Computed values

Zr2Ti2N3 (space group R-3m) / r2SCAN / E$_{form}$: -1.70 eV atom⁻¹
Sr$_{2}$PF (space group #59) / r2SCAN / E$_{form}$: -2.36 eV atom⁻¹
BiSbSe$_{3}$ (space group #62) / HSE06+D3 / E$_{form}$: -0.35 eV atom⁻¹
ZrTi$_{3}$N$_{4}$ (space group #166) / r2SCAN / E$_{form}$: -1.90 eV atom⁻¹
Y$_{5}$Ru$_{2}$O$_{12}$ (space group #12) / r2SCAN / E$_{form}$: -3.01 eV atom⁻¹
Na$_{2}$Mg(SO$_{4}$)$_{2}$ (space group #147) / r2SCAN / E$_{form}$: -2.03 eV atom⁻¹
ZnGa$_{2}$SiAs$_{4}$ (space group #121) / r2SCAN / E$_{form}$: -0.37 eV atom⁻¹
Ga$_{2}$Si$_{2}$O$_{7}$ (space group #14) / r2SCANh / E$_{form}$: -2.60 eV atom⁻¹
MnPd$_{6}$Zn$_{5}$ (space group #65) / r2SCAN / E$_{form}$: -0.58 eV atom⁻¹
Pd2V8O15 (space group C2/c) / r2SCAN / E$_{form}$: -2.25 eV atom⁻¹
Bi2InSe4I (space group Cmcm) / r2SCAN+rVV10 / E$_{form}$: -0.53 eV atom⁻¹
strontium metaniobate (space group #15) / r2SCAN / E$_{form}$: -3.06 eV atom⁻¹
Sc$_{2}$PbS (space group #194) / rev-vdW-DF2 / E$_{form}$: -1.27 eV atom⁻¹
double perovskite strontium copper tellurate / r2SCAN / E$_{form}$: -2.02 eV atom⁻¹
BaAg$_{2}$As$_{2}$ (space group #139) / r2SCAN / E$_{form}$: -0.58 eV atom⁻¹
MnOs (space group #187) / r2SCAN / E$_{form}$: 0.01 eV atom⁻¹
Mg2AsF (space group P21/m) / r2SCAN / E$_{form}$: -1.79 eV atom⁻¹
Co$_{13}$Ir$_{2}$ (space group #2) / r2SCAN / E$_{form}$: 0.02 eV atom⁻¹
Ca$_{3}$YNi$_{8}$ (space group #160) / r2SCAN / E$_{form}$: -0.18 eV atom⁻¹
Cs$_{3}$AuGe$_{4}$ (space group #59) / r2SCAN / E$_{form}$: -0.35 eV atom⁻¹
chalcopyrite silver gallium telluride / r2SCAN / E$_{form}$: -0.34 eV atom⁻¹ [measured: formation enthalpy = -119.6 kJ/mol (298 K, EMF)]
Ba4Y2Fe2O11 (space group Pmc21) / r2SCAN / E$_{form}$: -2.82 eV atom⁻¹
Ba$_{6}$Ca$_{7}$H$_{26}$ (space group #2), no spin / r2SCAN / E$_{form}$: -0.61 eV atom⁻¹
CaPbZr2O6 (space group P1) / r2SCANh / E$_{form}$: -3.14 eV atom⁻¹
Mg$_{2}$SnSiN$_{4}$ (space group #121) / r2SCAN / E$_{form}$: -0.86 eV atom⁻¹
kagome iron monostannide / r2SCAN / E$_{form}$: 0.07 eV atom⁻¹
Ca$_{3}$Si$_{8}$P$_{14}$ (space group #14) / r2SCAN / E$_{form}$: -0.49 eV atom⁻¹
BaCuV$_{2}$O$_{7}$ (space group #62) / r2SCAN+U / E$_{form}$: -2.38 eV atom⁻¹
Mn3Ni9Ga4 (space group P4/mmm) / r2SCAN / E$_{form}$: -0.35 eV atom⁻¹
MnTaOF5·4H2O (space group P21) / r2SCAN+U+rVV10 / E$_{form}$: -1.96 eV atom⁻¹
Ga$_{3}$BN$_{4}$ (space group #8) / r2SCAN / E$_{form}$: -0.56 eV atom⁻¹
Li$_{3}$Co$_{2}$FeO$_{6}$ (space group #12) / r2SCAN+U / E$_{form}$: -1.71 eV atom⁻¹